First-principles data

We ran r²SCAN+U on CuMg14ZnO16 (Pmmm) and found that its energy above the convex hull is 16 meV atom⁻¹ and its theoretical density is 4.03 g cm⁻³.
When LiSc(CN2)2 (Pbcn) is calculated with DFT (r2SCAN), the electron mass parallel to the a-axis is 0.92 m₀, the conduction-band effective mass along c is 5.8 m₀ and the conduction-band effective mass along b is 5.9 m₀.
When Tl2NiAs2O6 (P-1) is calculated with r²SCAN+U+rVV10, the energy offset ΔE to the next same-spin valence band is 0.13 eV.
When Sc2NiIr (P4/mmm) is calculated with DFT (r2SCAN), the (ρλ)_max (worst transport axis) is 13.5 ×10⁻¹⁶ Ω m².
We ran DFT (r2SCAN) on Hf2TiAuC (P4/mmm) and found that its N_5d(EF) of Hf in states/(eV·Hf atom) is 0.40, its N_3d(EF) of Ti in states/(eV·Ti atom) is 0.81, its N_5d(EF) of Au in states/(eV·Au atom) is 0.12 and its N_2p(EF) of C in states/(eV·C atom) is 0.052.
We ran hybrid DFT (HSE06) on C10H15NO (P21) and found that its computed electronic band gap is 5.84 eV.
We ran DFT (r2SCAN) on Mg5Zn (Cm) and found that its formation energy per atom is 0.00 eV per atom.
We ran DFT (r2SCAN) on Ba9In3N2 (P-3m1) and found that its plasma frequency is 2.03 eV, its root-mean-square Fermi velocity is 2.83 ×10⁵ m/s, its product of electrical resistivity ρ and carrier mean free path λ is 38.6 ×10⁻¹⁶ Ω m² and its current spin polarization is -40 %.
We ran r²SCAN shifted to the HSE06 gap on CuZnW2O8 (P1) and found that its energy at which direct absorption first reaches 1 per micrometre is 3.72 eV, its computed absorption onset relative to the band gap is 0.12 eV, its energy at which direct absorption first reaches 10 per micrometre is 3.81 eV, its direct absorption coefficient at 589 nm is 0.00 per μm and its maximum theoretical PV efficiency for a 0.5-micrometer-thick absorber (direct absorption only) is 0.4 %.
We ran DFT (r2SCAN) on LaNiIr (P-6m2) and found that its mean La Bader volume is 20.6 Å³, its mean Ni Bader volume is 15.8 Å³ and its mean Ir Bader volume is 24.8 Å³.
We ran r²SCAN+U shifted to the HSE06 gap on Ag2NiFeF7 (Imma) and found that its index of refraction along a at a wavelength of 589 nm is 1.67, its real part of the refractive index for E ∥ b at 589 nm is 1.72 and its nc(589 nm) is 1.72.
When AgSb2TeS3 (R-3m) is calculated with r²SCAN+rVV10, the reflectivity for light of wavelength 450 nm is 44 %, the reflectivity for light of wavelength 550 nm is 41 %, the reflectivity for light of wavelength 633 nm is 40 % and the reflectivity for light of wavelength 650 nm is 39 %.